When the (10-14) facet of LaZnPO (#166) is calculated with DFT (r2SCAN), the surface energy σ is 0.61 J m⁻².